Computed values

Task: estimate the PET-MAD-S 1.6 (machine-learned potential) result for K<sub>2</sub>Na<sub>2</sub>PoTe (P4/nmm) (superlattice period 2 + 2).
Answer: bulk modulus 17 GPa

Q: What does TPSS give for Ca<sub>2</sub>Rh<sub>2</sub>SiGeN<sub>2</sub> (P4mm) (superlattice period 1 + 1)?
A: The density of states within about 0.4 eV of the Fermi level is 0.207 states/eV per atom.